Computed values

formula	case	method	remark	log10 of the rate constant from the adsorbed state in s⁻¹ at 250 °C
a-SiO2 (4.1 OH/nm²)	reaction FC6H4NH2 → C6H5FN* + H* (by N-H scission, opening one of the surface's Si-O bonds), 1.45 nm² cell, gas at 10 Pa	transition-state theory on optB88-vdW//r2SCAN+rVV10	r2SCAN+rVV10 missed its lab check on sticking probabilities; one patch of a glass that a learned potential made; the slab has a lower form; with estimated vibrations	-4.7